Computed values

At the r²SCAN molecular dynamics level, the recoil ejection of HfBr2 from the surface of amorphous HfO2 with 6.7 OH per nm², then with OH replaced by Br at 6.7 per nm² (kick along the outward normal to the group HfBr2 as a whole, which has 2 Hf-O and 1 Hf-Br bonds to the surface and whose Hf lies 2.07 Å below the highest atom, 1.19 nm² cell at 0 K, one trajectory after a recoil of 11.31 eV) (remark: may be off, as the trajectory didn't conserve energy well; a learned potential made the glass) shows a HfBr3O desorption angle, measured from the normal as it comes clear of 14 °, a translational kinetic energy of HfBr3O parallel to the surface at the moment of escape of 0.13 eV, a rovibrational kinetic energy of HfBr3O as it clears the surface of 1.17 eV, an Ek(slab) when the HfBr3O gets clear of the surface of 0.72 eV and a maximum displacement magnitude among slab atoms when the HfBr3O has just cleared the surface of 0.76 angstrom.